Compound & Symmetry & System & Theory & Remark & Phonon frequency f_50 at 50% of the accumulated κ$_{ph}$ [THz] & MFP at the 50% point of the phonon thermal conductivity accumulation function [nm] \\
\hline
4H-CSi & - & Pt atom occupying a Si lattice site, 4H polytype, hexagonal (h) Si site, charge +2, no free-carrier scattering, 1e20 defects/cm³, 300 K, relaxation-time approximation & PBEsol (partly with r2SCAN force constants) + T-matrix and Boltzmann transport & the same calculation in r2SCAN missed its lab check on dopants that give free carriers; the defect's scattering is probably a little low; from a small supercell, whose images affect the defect strongly & 5.9 & 92 \\
zincblende Ge$_{0.5}$Si$_{0.5}$ & - & In atom occupying a Ge lattice site, ordered model, charge -1, no free-carrier scattering, 1e20 defects/cm³, 300 K, relaxation-time approximation & PBEsol (partly with r2SCAN force constants) + T-matrix and Boltzmann transport & the same calculation in r2SCAN missed its lab check on dopants that give free carriers; the real, disordered material conducts heat much less well & 1.4 & 890 \\
C & Fd-3m & Se on C's site, neutral, 1e20 defects/cm³, 300 K, relaxation-time approximation & r2SCAN + T-matrix and Boltzmann transport & this method missed its lab check & 9.6 & 98 \\
α-Al$_{2}$O$_{3}$ & - & Na interstitial defect, charge +1, no free-carrier scattering, 1e20 defects/cm³, 300 K, relaxation-time approximation & HSE06 (partly with r2SCAN force constants) + T-matrix and Boltzmann transport & the same calculation in r2SCAN missed its lab check on dopants that give free carriers; the defect's scattering is probably a little low & 4.4 & 63 \\
Ge & - & substitutional O, neutral, O relaxed off the site, 1e20 defects/cm³, 300 K, relaxation-time approximation & HSE06 (partly with r2SCAN force constants) + T-matrix and Boltzmann transport & the same calculation in r2SCAN missed its lab check; from a small supercell, whose images affect the defect strongly; rough, as an atom is too loosely held to be harmonic; rough, as it relaxed to another structure than r2SCAN's; that move may be an artifact of one k-point; rough, as its distortion may be an artifact of one k-point & 2.2 & 51 \\
OZn & - & Bi atom occupying a Zn lattice site, charge +1, no free-carrier scattering, 1e20 defects/cm³, 300 K, relaxation-time approximation & HSE06 (partly with r2SCAN force constants) + T-matrix and Boltzmann transport & the same calculation in r2SCAN missed its lab check on dopants that give free carriers; the defect's scattering is probably a little low & 2.9 & 34 \\
zincblende BP & No. 216 & S atom occupying a P lattice site, charge +1, no free-carrier scattering, 1e20 defects/cm³, 300 K, relaxation-time approximation & HSE06 (partly with r2SCAN force constants) + T-matrix and Boltzmann transport & the same calculation in r2SCAN missed its lab check on dopants that give free carriers & 5.6 & 630 \\
bixbyite In2O3 & Ia-3 & vacancy on In's site, C2-symmetric In site, charge -3, no free-carrier scattering, 1e20 defects/cm³, 300 K, relaxation-time approximation & HSE06 (partly with r2SCAN force constants) + T-matrix and Boltzmann transport & the same calculation in r2SCAN missed its lab check on dopants that give free carriers; the defect's scattering is probably a little low; the change in the bonds probably reaches beyond the atoms calculated; a lower structure may have been missed; this charge state may not be the stable one & 1.2 & 140 \\
beta-Ga$_{2}$O$_{3}$ & - & vacancy on the O sublattice, threefold (two octahedral Ga neighbors) O site, neutral, 1e20 defects/cm³, 300 K, relaxation-time approximation & HSE06 (partly with r2SCAN force constants) + T-matrix and Boltzmann transport & the same calculation in r2SCAN missed its lab check; a lower structure may have been missed; this charge state may not be the stable one & 2.3 & 54 \\
AlAs & - & vacancy on the Al sublattice, charge -3, no free-carrier scattering, 1e20 defects/cm³, 300 K, relaxation-time approximation & r2SCAN + T-matrix and Boltzmann transport & this method missed its lab check on dopants that give free carriers; the defect's scattering is probably a little low; the change in the bonds probably reaches beyond the atoms calculated; a lower structure may have been missed; this charge state may not be the stable one & 1.5 & 340 \\
AsGa & - & O interstitial defect, neutral, 1e20 defects/cm³, 300 K, relaxation-time approximation & r2SCAN + T-matrix and Boltzmann transport & this method missed its lab check; rough, as an atom is too loosely held to be harmonic; its structure depends on the supercell's size & 1.6 & 170 \\
monoclinic HfO$_{2}$ & - & vacancy on the O sublattice, fourfold O site, neutral, 1e20 defects/cm³, 300 K, relaxation-time approximation & r2SCAN + T-matrix and Boltzmann transport & this method missed its lab check; the host's anharmonic force constants fit less well than usual; a lower structure may have been missed; this charge state may not be the stable one & 2.3 & 40 \\